First-principles data

r2SCAN with half a core hole run on amorphous phase of InGaZnO₄ (3 K/ps quench), O atom (of a hydroxyl; neighbours Zn at 1.90 Å (which has 4 O), Zn at 1.95 Å (4 O), Zn at 2.03 Å (5 O); H at 1.032 Å; 1.03 Å from the defect) at interstitial H (charge +1; as a hydroxyl; nearest metals Zn at 2.3 Å, Zn at 2.4 Å, Zn at 2.5 Å, Ga at 2.6 Å and In at 2.9 Å), 1 eV broadening, energies calibrated against the measured ZnO peak (remark: such values missed their lab check; a learned potential made the glass; includes a lasting rearrangement of the glass) finished: oxygen K-edge photoabsorption onset (defined by σ reaching 0.25 Mb) = 533.61 eV, O K-edge XAS intensity-weighted average energy (IWAE, 528–548 eV) = 540.74 eV, position of the 1st of 3 absorption peaks at the O K edge = 537.9 eV, O K-edge absorption peak energy (2nd of 3 peaks) = 542.3 eV, O K-edge XANES peak position (peak 3 of 3) = 545.3 eV